According to r2SCAN+SOC, CdS₃SeZn₃ (Amm2, No. 38) has a heat of formation of -0.9 eV atom⁻¹.
At the SevenNet-0 (machine-learned potential) level, Bi₂CdHfO₆ (R3, No. 146) shows a heat of formation of -1.9 eV atom⁻¹.
At the GGA-PBEsol level, C₃Nb₄ (C2/m, No. 12) (remark: doubtful: two programs disagree under PBEsol) shows a heat of formation of -0.6 eV atom⁻¹.
According to GGA-PBEsol, GeMgSSe₃Zn (P1, No. 1) has a heat of formation of -0.7 eV atom⁻¹.
According to SCAN, Cd₂MgTe₅Zn₂ (R3m, No. 160) (remark: doubtful: it includes the strain energy of another functional's geometry) has a heat of formation of -0.6 eV atom⁻¹.
At the vdW-DF-cx level, Ag₅Sr (F-43m, No. 216) shows a heat of formation of -0.2 eV atom⁻¹.
At the GGA-PBEsol level, Zn2Cd2Se3Te (Pm) shows a heat of formation of -0.5 eV atom⁻¹.
According to r2SCAN+rVV10, CaGa₂GePd (I4mm, No. 107) (remark: doubtful: it includes the strain energy of another functional's geometry) has a heat of formation of -0.6 eV atom⁻¹.
According to GGA-PBEsol, CuIrRu (P4/nmm, No. 129) has a heat of formation of 0.1 eV atom⁻¹.
According to GGA-PBEsol, LaCuSi2 (R-3m) has a heat of formation of -0.5 eV atom⁻¹.
According to PET-MAD-S 1.6 (machine-learned potential), AgAuCa₂Te₆Y₂ (Amm2, No. 38) has a heat of formation of -1.4 eV atom⁻¹.
According to MACE-MPA-0+D3(BJ) (machine-learned potential), Br₂Se₂Zr (C2/m, No. 12) has a heat of formation of -1.3 eV atom⁻¹.
At the WC level, Mg₂PdPtSi₄Sr₂ (C222, No. 21) shows a heat of formation of -0.6 eV atom⁻¹.
At the r²SCAN level, Cd₂Mg₃S₆Zn (P1, No. 1) shows a heat of formation of -1.3 eV atom⁻¹.
According to GGA-PBEsol, Cd6TiO8 (Fm-3m) has a heat of formation of -1.5 eV atom⁻¹.
At the HSE level, AlGaGe₂Sr (I-4m2, No. 119) shows a heat of formation of -0.3 eV atom⁻¹.
At the r²SCAN level, GeIrPt (P-62m, No. 189) shows a heat of formation of -0.1 eV atom⁻¹.
According to optB86b-vdW, CdCu₂In₂Se₅ (Cm, No. 8) (remark: doubtful: it includes the strain energy of another functional's geometry) has a heat of formation of -0.4 eV atom⁻¹.
According to r²SCAN, AsGa₃Hg₃Sb₂Te₃ (Cm, No. 8) has a heat of formation of -0.2 eV atom⁻¹.
At the MACE-MPA-0 (machine-learned potential) level, CdIn₂Pt₉ (P-3m1, No. 164) shows a heat of formation of -0.3 eV atom⁻¹.
According to GGA-PBEsol, AgAlZr₂ (Pmmm, No. 47) has a heat of formation of -0.3 eV atom⁻¹.
At the rev-vdW-DF2 level, CuAu-ordered AlCuSe₂ (remark: doubtful: it includes the strain energy of another functional's geometry) shows a heat of formation of -0.5 eV atom⁻¹.
According to RPA@r2SCAN, Ti2Ta2Ru (I4/mmm) has a heat of formation of -0.2 eV atom⁻¹.
At the PET-OMAD-S (machine-learned potential) level, BaCaGa (I4mm, No. 107) shows a heat of formation of -0.3 eV atom⁻¹.
According to GGA-PBEsol, Cd5S4Te (I-4) has a heat of formation of -0.6 eV atom⁻¹.
According to PET-MAD-S 1.6 (machine-learned potential), Cd3Sb2S4Te2 (R-3m) (remark: doubtful: it includes the strain energy of another functional's geometry) has a heat of formation of -0.5 eV atom⁻¹.
According to GGA-PBEsol, ScTaO4 (P21/c) has a heat of formation of -3.3 eV atom⁻¹.
At the LAK level, CaLa₂Ru (P4/mmm, No. 123) shows a heat of formation of -0.2 eV atom⁻¹.
At the SevenNet-l3i5 (machine-learned potential) level, H₃In (Immm, No. 71) (remark: doubtful: it includes the strain energy of another functional's geometry) shows a heat of formation of 0.4 eV atom⁻¹.
According to r2SCAN+D3(BJ), Cl₄Cu₂Mg (P-42m, No. 111) has a heat of formation of -1.2 eV atom⁻¹.
According to vdW-DF3-opt1, Rb3Sc3TeSe5 (Cm) (remark: doubtful: it includes the strain energy of another functional's geometry) has a heat of formation of -1.6 eV atom⁻¹.
At the GGA-PBEsol level, As₂MgS₆ (C2/m, No. 12) shows a heat of formation of -0.2 eV atom⁻¹.